DFT results

hybrid DFT (HSE06) gives hexagonal AlPdY [P-62m] (remark: doubtful: the average over energy may be far from the value at the Fermi level itself, and can even change the other way) a density of states within about 0.2 eV of the Fermi level of 0.547 states/eV per atom.
DFT-PBEsol gives Hf2N3W2 [Imm2] a density of states within about 0.2 eV of the Fermi level of 0.475 states/eV per atom, a shear modulus (Hill average) of 136.6 GPa, a Young's modulus (Hill average) of 356.4 GPa, a Poisson's ratio (Hill average) of 0.305, a longitudinal speed of sound in a polycrystal of 5.609 km/s and a transverse speed of sound in a polycrystal of 2.971 km/s.
HSE12s predicts that rock salt ScSe has a density of states within about 0.2 eV of the Fermi level of 0.484 states/eV per atom and a mean Fermi velocity of 8.348 10⁵ m/s.
rSCAN predicts that GaIr [Pnma] has a density of states within about 0.2 eV of the Fermi level of 0.460 states/eV per atom.
revTPSS predicts that Ag3La4Zn [P4/mmm] (at 4 GPa) has a density of states within about 0.2 eV of the Fermi level of 1.048 states/eV per atom.
r2SCAN+SOC predicts that AuC2PV4 [P-6m2] (on the lattice of Ta4AuC2P) has a density of states within about 0.2 eV of the Fermi level of 0.714 states/eV per atom.
OFR2 predicts that Hf3Sn2Ti [Fmm2] (on the lattice of Hf3TiGe2) (remark: doubtful) has a density of states within about 0.2 eV of the Fermi level of 0.286 states/eV per atom.
DFT (LDA) predicts that Ag4Mg3Sc [P4/mmm] has a density of states within about 0.2 eV of the Fermi level of 0.469 states/eV per atom.
PBEsol+D3(BJ) gives Au2Cu2InSn [I4mm] a density of states within about 0.2 eV of the Fermi level of 0.294 states/eV per atom.
DFT (r2SCAN) gives AuInSn [Ima2] a density of states within about 0.2 eV of the Fermi level of 0.412 states/eV per atom.
BEEF-vdW gives LuRuSn [P4/nmm] (on the lattice of LaRuSn) a density of states within about 0.2 eV of the Fermi level of 0.771 states/eV per atom.
rVV10 gives InSbSe4 [C2/m] a density of states within about 0.2 eV of the Fermi level of 0.385 states/eV per atom.
DFT (r2SCAN) gives B4N2AsP [Pm] (at 4.5 GPa) a density of states within about 0.2 eV of the Fermi level of 0.015 states/eV per atom.
hybrid DFT (HSE06) predicts that MgSrZn5 [I-4m2] (on the lattice of SrMgAu5) has a density of states within about 0.2 eV of the Fermi level of 0.258 states/eV per atom.
MVS gives GeHf3Sn2 [P3m1] (on the lattice of Pb3GeSn2) (remark: doubtful: a control may not isolate what it is meant to, or may not be quite as described) a density of states within about 0.2 eV of the Fermi level of 0.643 states/eV per atom.
optB86b-vdW predicts that CNiY2Zn [P4/mmm] has a density of states within about 0.2 eV of the Fermi level of 0.821 states/eV per atom.
DFT-PBEsol gives Ta2Ru [P4/mmm] a density of states within about 0.2 eV of the Fermi level of 0.830 states/eV per atom.
HISS predicts that Cu2RhTi [P4/mmm] has a density of states within about 0.2 eV of the Fermi level of 0.634 states/eV per atom and a mean Fermi velocity of 3.206 10⁵ m/s.
HSEsol gives ZrMg2Ga [I4/mmm] a density of states within about 0.2 eV of the Fermi level of 0.669 states/eV per atom, a mean Fermi velocity of 4.524 10⁵ m/s, an elastic constant C11 of 99.14 GPa, an elastic constant C12 of 102.7 GPa, an elastic constant C13 of 34.23 GPa and an elastic constant C33 of 108.5 GPa.
DFT (LDA) predicts that BiHfNi [F-43m] has a density of states within about 0.2 eV of the Fermi level of 0.614 states/eV per atom and a mean Fermi velocity of 4.685 10⁵ m/s.
AM05 gives NiCu3 [P4/mmm] a density of states within about 0.2 eV of the Fermi level of 0.602 states/eV per atom, a mean Fermi velocity of 4.708 10⁵ m/s and an energy relative to the I4/mmm structure of 0.60 meV/atom.
hybrid DFT (HSE06) predicts that NbRh3Al2 [P4/mmm] has a density of states within about 0.2 eV of the Fermi level of 0.256 states/eV per atom, a shear modulus (Hill average) of 120.7 GPa, a Young's modulus (Hill average) of 308.5 GPa, an elastic constant C11 of 395.5 GPa, an elastic constant C12 of 151.2 GPa and an elastic constant C13 of 149.7 GPa.
r2SCAN+D3(BJ)-ATM predicts that Pd5Rh [P4/mmm] (-3% biaxial strain in the (100) plane) has a density of states within about 0.2 eV of the Fermi level of 1.730 states/eV per atom, an energy relative to the unstrained cell of 22.25 meV/atom and a mean in-plane stress, positive in tension of -7.851 GPa.
r2SCAN+rVV10 predicts that SSnTe [P63mc] (+2% uniaxial strain along [1-100], other dimensions held) has a density of states within about 0.2 eV of the Fermi level of 0.170 states/eV per atom.